First-principles data

The point defect Fe(Ir) in rhombohedral LaIr2CoAl4 intermetallic (R-3m) (1-in-8 replacement) was studied in HSE, where its substitution energy equals 3.5 eV.

Within MS-PBEl, the point defect Hg(Ga) in cubic ordered Li2RhAl0.25Ga0.75 (P-43m) (1-in-6 replacement) (remark: doubtful: it includes the strain energy of another functional's geometry) is found to have a substitution energy of 0.9 eV.

The point defect Mo(Si) in wurtzite-derived BeSiN2 (1-in-8 replacement) was studied in r²SCAN, where its substitution energy equals 4.9 eV.

Within GGA-PBEsol, the point defect Ge(In) in orthorhombic Au2In intermetallic (Cmc21) (1-in-12 replacement) is found to have a substitution energy of 0.6 eV.

Within optB88-vdW, the point defect As(Pd) in Pd (1-in-27 replacement) is found to have a substitution energy of -1.0 eV.

Sn substituting for Mg in Mg3La4 (Cmmm) (1 in 12) was studied in mBEEF (remark: doubtful: it includes the strain energy of another functional's geometry), where its substitution energy equals -1.8 eV.

The point defect Ta(Nb) in rhombohedral Hf3NbN4 (hafnium niobium nitride) (R-3m) (1-in-4 replacement) was studied in SevenNet-0 (machine-learned potential), where its substitution energy equals 0.1 eV.

Within GGA-PBEsol, the point defect Ga(Zn) (site 1 of 2) in tetragonal ordered Mg0.25Hg0.25Zn0.5Te (I-4) (1-in-8 replacement) (remark: doubtful) is found to have a substitution energy of 0.7 eV.

The point defect Ga(Cd) (site 1 of 4) in rhombohedral Cd6S5Se (R3) (1-in-12 replacement) was studied in r2SCAN+D4 (remark: doubtful), where its substitution energy equals 1.2 eV.

Within MACE-MPA-0 (machine-learned potential), the point defect Re(Mn) (12-fold site) in cubic Mn23C6 (manganese carbide) (Fm-3m) (1-in-23 replacement) is found to have a substitution energy of 0.5 eV.

The point defect Sn(Mg) in rhombohedral ordered SrMg0.5Zn0.5 (R3m) (1-in-7 replacement) was studied in PET-OMAD-S (machine-learned potential), where its substitution energy equals -1.4 eV.

Si substituting for Ga in Y2GaTe (C2/c) (1 in 10) was studied in r²SCAN, where its substitution energy equals -0.3 eV.

The point defect Br(Te) in tetragonal ScPd5Te (scandium palladium telluride) (P4/mmm) (1-in-4 replacement) was studied in r²SCAN, where its substitution energy equals 1.2 eV.

The point defect Fe(Ti) (site 2 of 2) in rhombohedral ZrTi4N2 (zirconium titanium nitride) (R-3m) (1-in-16 replacement) was studied in GGA-PBEsol, where its substitution energy equals 1.9 eV.

The point defect Al(Mo) in cubic Cs2MoBr6 (cesium molybdenum bromide) (Fm-3m) (1-in-4 replacement) was studied in r2SCAN+D3(BJ), where its substitution energy equals -1.5 eV.

Within optB88-vdW, the point defect Tl(Hg) in trigonal Mg3HgZn2Te6 (magnesium mercury zinc telluride) (P3m1) (1-in-4 replacement) (remark: doubtful: it includes the strain energy of another functional's geometry) is found to have a substitution energy of 0.5 eV.

Within r²SCAN, the point defect Co(Ti) in geikielite (MgTiO3) (R-3) (1-in-8 replacement) is found to have a substitution energy of 8.0 eV.

Within SevenNet-0 (machine-learned potential), Co substituting for Ni in Ca4Ni (R-3m) (1 in 7) is found to have a substitution energy of 0.9 eV.

Within MS0, the point defect Sc(Hf) (site 2 of 2) in rhombohedral Hf2ZrVN4 (hafnium zirconium vanadium nitride) (R3m) (1-in-8 replacement) (remark: doubtful: it includes the strain energy of another functional's geometry) is found to have a substitution energy of -1.8 eV.

Within TM, the point defect In(Ga) in cubic V6CrGa intermetallic (Pm-3) (1-in-4 replacement) (remark: doubtful: it includes the strain energy of another functional's geometry) is found to have a substitution energy of 1.6 eV.

Within r²SCAN, the point defect Zn(Au) (site 1 of 3) in triclinic ScAu3O6 (scandium gold oxide) (P-1) (1-in-9 replacement) is found to have a substitution energy of -1.5 eV.

The point defect Te(S) in monoclinic Ag3SbS2Se2 (C2) (1-in-8 replacement) was studied in HSE (remark: doubtful: it includes the strain energy of another functional's geometry), where its substitution energy equals 0.4 eV.

The point defect Hg(Na) in rhombohedral NaAgF2 (sodium silver fluoride) (R-3m) (1-in-7 replacement) was studied in r²SCAN, where its substitution energy equals 4.8 eV.

The point defect Ga(Hg) (site 3 of 3) in monoclinic ordered Cd0.2Hg0.6Zn0.2S (Cm) (1-in-9 replacement) was studied in HSE (remark: doubtful), where its substitution energy equals -0.5 eV.

The point defect Sb(Si) (next to 4 Hf and 4 Si) in monoclinic HfSi2 (hafnium silicide) (C2/c) (1-in-20 replacement) was studied in HSE, where its substitution energy equals 1.1 eV.

Within BEEF-vdW, the point defect Zn(Pd) in orthorhombic PdSn5 intermetallic (Fmmm) (1-in-4 replacement) (remark: doubtful: it includes the strain energy of another functional's geometry) is found to have a substitution energy of 1.2 eV.

The point defect Lu(Sc) (8-fold site) in tetragonal Sc3PtNi2 intermetallic (P4/mmm) (1-in-12 replacement) was studied in r2SCAN+rVV10, where its substitution energy equals 0.1 eV.

Within MACE-MPA-0 (machine-learned potential), the point defect Ta(In) in InP (indium phosphide) (1-in-16 replacement) is found to have a substitution energy of 0.9 eV.

Within r2SCAN+SOC, As substituting for S (next to 1 Mg and 3 Ti) in Mg2ScTi3S8 (R-3m) (1 in 16) is found to have a substitution energy of 1.7 eV.

The point defect P(S) (3-fold site) in monoclinic HfSnS2Se2 (C2) (1-in-8 replacement) was studied in N12 (remark: doubtful: it includes the strain energy of another functional's geometry), where its substitution energy equals 1.5 eV.

Within r²SCAN, the point defect In(Mn) in tetragonal TlCuMnSe2 (thallium copper manganese selenide) (I-4m2) (1-in-5 replacement) (remark: not the ground state) is found to have a substitution energy of 1.7 eV.

The point defect Ga(Pt) in tetragonal Ti2RhPtCu2Al2 (P-4m2) (1-in-4 replacement) was studied in PET-OMat-S (machine-learned potential), where its substitution energy equals 1.8 eV.